compound; symmetry; system; functional; remark; result; expt.
gas-phase reaction Mo(CO)5 + B(OH)(OSiH3)2 → MoH(OB(OSiH3)2)(CO)5; -; "second reactant: a molecular model of boron's hydroxyl; surface modeled: silica"; ωB97X-D3(BJ); the product's new H bridges the metal and a ligand's carbon; "entropy change of the reaction at 298 K and 1 bar -175.1 J/(mol K); ΔZPVE from reactants to products -6.0 kJ mol⁻¹"; -
Na2Au; I4/mcm; -; r²SCAN; -; "cell length a 7.334 Å; c-axis length 5.555 Å"; a = 7.415, c = 5.522 Å (C16)